Calculated properties

VSiGe in P3112, trigonal / PET-OMat-S (machine-learned potential) / volume: 13.8 Å³/atom